Calculated properties

| compound | symmetry | system | theory | remark | specific surface energy [J/m^2] |
|---|---|---|---|---|---|
| orthorhombic Ca2Zn3(100) surface | Immm, No. 71 | 8.8-Å-thick slab | BEEF-vdW | doubtful: it includes the strain energy of another functional's geometry | 0.75 |
| monoclinic Al6PAs5(010) surface | Cm, No. 8 | 18.0-Å-thick slab | PET-OMAD-S (machine-learned potential) | - | 0.78 |